Calculations on Al6IrNi3Pt2 (No. 38) with PET-OMat-S (machine-learned potential) yield a compression modulus of 176 GPa.